With scalar-relativistic Hartree-Fock, we obtain for a two-atom system of uncharged Li and Ru in free space (lowest electronic state found, spin-unrestricted) (remark: unlike r2SCAN's) a 2M_S at R = 1.3 Å of 3 and a 2M_S at R = 1.4 Å of 3.
Calculations on Mo(NMe2)4 adsorbed on Si(100)-(2×1), with one OH and one H on each dimer, and every OH on the same side of the row (coverage 0.85 per nm², intact) with r2SCAN+rVV10 (remark: not checked against measurements; the gap nearly closes, so it's sensitive to the cell and method) yield an electronic adsorption energy ΔE_ads, exothermic negative of -0.87 eV.
Calculations on one impact of a neutral 25 eV Ar atom on clean (100) surface of Si₀.₅Ge₀.₅ with a p(2×2) arrangement of buckled dimers (incident along the normal, on a line that passes 0.80 Å from Ge at the top and 1.81 Å from Ge 1.5 Å below the top, slab at 0 K, depths below the host's highest atom, negative above it) with r2SCAN molecular dynamics (remark: one trajectory, not a mean) yield an instantaneous slab kinetic energy (t = 226.4 fs) of 5.69 eV.
With HSE06-D3(BJ)//r2SCAN+rVV10, we obtain for the etch step (*N)2(*NH)SiF + H2O(g) → (*N)2SiF(OH)···*NH2 (H2O adding across the Si-N back bond (to *NH); biaxially strained by -4%) on (0001)-oriented β-Si₃N₄ covered by NH₂ and NH species at respective areal densities of 6.0 and 6.0 per nm² (1.38 nm² cell) a computed E_g of the thin slab before reaction, surface states included of 4.19 eV, a position of the slab's highest filled level prior to reaction, with the vacuum level set to zero of -4.89 eV, a lowest unoccupied level of the slab relative to the vacuum level before reaction of -0.70 eV, a computed E_g of the thin slab at the TS, surface states included of 4.19 eV and a computed gap between the highest occupied and lowest unoccupied levels of the thin slab with adsorbed products, including surface states of 4.13 eV.